According to HSE06 on r2SCAN geometries, an O atom (neighbours Ga at 1.83 Å (which has 4 O), In at 2.16 Å (5 O), In at 2.33 Å (6 O), In at 2.44 Å (5 O); 3.4 Å from the defect) at an O vacancy with one H 2.1 Å away (charge 0; as H on metal; the missing O was bonded to 2 In and 1 Zn; the metals nearest to the vacant site are In at 2.1 Å, In at 2.1 Å, Zn at 2.4 Å, Zn at 3.6 Å and Zn at 3.6 Å) in amorphous InGaZnO4 of low density (5.53 g/cm³) (remark: a learned potential made the glass; the structure isn't a minimum in HSE06; it may ionize in a larger cell; this form is never the stable one in HSE06) has a N_s↑ − N_s↓ in the atom's PAW sphere of 0.005 electrons and a p-projected spin density integrated over the atomic PAW sphere of 0.027 electrons.